DFT results

[r2SCAN] Al4 Cu2 Ni3 Pt1 [P3m1]: cell volume per atom = 13.7 Å3/atom
[r2SCAN] Al4 Cu1 Ni1 Ru2 [Pmmm]: cell volume per atom = 12.9 Å3/atom
[PBEsol] Co3 Ru1 [P-6m2]: cell volume per atom = 11.2 Å3/atom
[r2SCAN] O6 Sc2 Sn1 Sr1 [R3]: cell volume per atom = 12.8 Å3/atom
[PBEsol] Au5 Hf3 [P4/mmm]: cell volume per atom = 18.2 Å3/atom
[PET-MAD-S 1.6 (machine-learned potential)] Br3 Cu1 Fr4 [Cmmm]: cell volume per atom = 48.9 Å3/atom
[PET-MAD-S 1.6 (machine-learned potential)] Ga1 Pb7 Sn1 [P312]: cell volume per atom = 29.9 Å3/atom
[HSE06] Au1 Cl6 Cs2 Cu1 [I4/mmm]: cell volume per atom = 30.8 Å3/atom
[MACE-MPA-0 (machine-learned potential)] Ag1 Au1 In2 Sn2 [P-4m2]: cell volume per atom = 25.6 Å3/atom
[PET-OMat-S (machine-learned potential)] Co1 Ir3 Mn4 Rh4 Si4 [P-43m]: cell volume per atom = 13.2 Å3/atom
[PET-OMat-S (machine-learned potential)] Mn2TiS4 [C2/m]: cell volume per atom = 16.2 Å3/atom
[PBEsol] Cd1 Mg1 S4 Zn2 [I-42m]: cell volume per atom = 21.3 Å3/atom
[PET-MAD-S 1.6 (machine-learned potential)] InGaB3Sb5 [Cm]: cell volume per atom = 22.6 Å3/atom
[PBEsol] Al3 Ga1 La4 O12 [P-1]: cell volume per atom = 11.0 Å3/atom
[HSE06] Al1 In2 N2 P1 [Imm2]: cell volume per atom = 16.5 Å3/atom
[vdW-DF2] Ag8 Sn1 [I4/mmm]: cell volume per atom = 21.1 Å3/atom